Simulation summary

Li3SmI6 (space group C2/m) / r2SCAN+rVV10 / formation energy -1.46 eV per atom
HgLi2GeTe4 (space group No. 121) / HSE06+D3 / formation energy -0.50 eV per atom